DFT results

1. trigonal Li2ZrF6(10-10) slab, outermost layer LiF2, subsurface ZrF2: r2SCAN outer atoms move out from slab middle (F) 0.01 Å, outer atoms move out from slab middle (Li) -0.16 Å
2. SrZr4(AsO4)6 (R-3), (01-12) surface, ending in As over O: r2SCAN outer atoms move out from slab middle (As) -1.18 Å
3. La4N2Se3(110) slab (C2/c), outermost layer LaN, subsurface Se: r2SCAN+rVV10 outer atoms move out from slab middle (La) 0.04 Å, outer atoms move out from slab middle (N) -0.37 Å
4. VMo2S4 (C2/m), (20-1) surface, ending in S over S and Mo: r2SCAN outer atoms move out from slab middle (S) 0.03 Å
5. Ba2LaCu2TaO8 (P4/mmm), (102) surface, ending in half a plane of LaO over O: r2SCAN outer atoms move out from slab middle (O) -0.23 Å, outer atoms move out from slab middle (La) -0.23 Å
6. MnSn2(101) slab (I4/mcm), outermost layer Sn, subsurface Mn: r2SCAN outer atoms move out from slab middle (Sn) -0.10 Å
7. Zn2OS(001) slab (I-42d), outermost layer half a plane of Zn, subsurface OS: r2SCAN outer atoms move out from slab middle (Zn) -0.86 Å
8. Rb2NbF6(01-11) slab (P-3m1), outermost layer 2 F, subsurface F: r2SCAN outer atoms move out from slab middle (F) -0.08 Å
9. Sc3IrAg2(100) slab (Cmmm), outermost layer Sc3IrAg2, subsurface Sc3IrAg2: r2SCAN outer atoms move out from slab middle (Ir) -0.31 Å
10. Hf2Cd(103) slab (I4/mmm), outermost layer Hf2Cd, subsurface Hf2Cd: r2SCAN outer atoms move out from slab middle (Hf) -0.06 Å, outer atoms move out from slab middle (Cd) 0.10 Å
11. CuGa2AsTe2(116) slab (I-4m2), outermost layer CuGa2AsTe2, subsurface CuGa2AsTe2: r2SCAN+rVV10 outer atoms move out from slab middle (Ga) -0.55 Å, outer atoms move out from slab middle (As) 0.12 Å, outer atoms move out from slab middle (Cu) -0.51 Å
12. GdB2 (P6/mmm), (10-11) surface, ending in B over Gd: r2SCAN outer atoms move out from slab middle (B) -0.34 Å
13. Ba2CoUO6(110) slab (Fm-3m), outermost layer half a plane of O, subsurface Ba2CoUO2: r2SCAN+U outer atoms move out from slab middle (O) -0.21 Å
14. In3SeS3(100) slab (I-43m), outermost layer S, subsurface In3SeS2: r2SCAN outer atoms move out from slab middle (S) 0.34 Å
15. Na3BeAlSi2O8(011) slab (P2_12_12), outermost layer 2 O, subsurface Be: r2SCAN outer atoms move out from slab middle (O) -0.11 Å
16. MgGa2S4(100) slab (C2/c), outermost layer S, subsurface half a plane of S, S, Ga, 2 Ga, half a plane of S and 2 S: r2SCAN outer atoms move out from slab middle (S) -0.17 Å